DFT results

HfPd₅Al intermetallic [P4/mmm] by DFT (r2SCAN) => interband contribution to ε2 at 0.5 eV 2.7, interband contribution to ε2 at 0.75 eV 7.4, interband contribution to ε2 at 1 eV 8.6, interband contribution to ε2 at 1.25 eV 8.4, interband contribution to ε2 at 1.5 eV 14, interband contribution to ε2 at 2 eV 30